Computed values

We ran B2GP-PLYP-D3(BJ)//ωB97X-D3(BJ) on the gas-phase dissociation VO(OiPr)2 → V(OiPr)2 + O (remark: not checked against measurements) and found that its bond cleavage energy at 0 K is 6.34 eV.
When the gas-phase dissociation Si(allyl)F3 → SiF3 + allyl is calculated with B2GP-PLYP-D3(BJ)//ωB97X-D3(BJ) (remark: not checked against measurements), the bond cleavage energy at 0 K is 3.57 eV.
When the splitting of a free AsOI molecule into neutral AsI and O fragments is calculated with CCSD(T)//ωB97X-D3(BJ) (remark: not checked against measurements), the bond cleavage energy at 0 K is 5.03 eV.
When the gas-phase dissociation SiF2(OMe) → SiF(OMe) + F is calculated with CCSD(T)//ωB97X-D3(BJ) (remark: not checked against measurements), the bond cleavage energy at 0 K is 4.48 eV.
We ran B2GP-PLYP-D3(BJ)//ωB97X-D3(BJ) on the splitting of a free AgCl(NH3) molecule into neutral Ag(NH3) and Cl fragments (remark: not checked against measurements) and found that its bond cleavage energy at 0 K is 4.15 eV.
We ran PBE0-D3(BJ)//ωB97X-D3(BJ) on the reaction RhI(g) → Rh(g) + I(g) (remark: not checked against measurements; includes a large, rough spin-orbit shift; a ground state's spin is unsure; an atom's spin-orbit lowering may be too small) and found that its bond cleavage energy at 0 K is 2.66 eV.
We ran CCSD(T)//ωB97X-D3(BJ) on the Al(O2CH)2 + O2CH dissociation channel of the isolated Al(O2CH)3 molecule (remark: not checked against measurements) and found that its bond cleavage energy at 0 K is 6.15 eV.
When the gas-phase dissociation GeMe3(NHMe) → GeMe3 + NHMe is calculated with PBE0-D3(BJ)//ωB97X-D3(BJ) (remark: not checked against measurements), the bond cleavage energy at 0 K is 3.34 eV.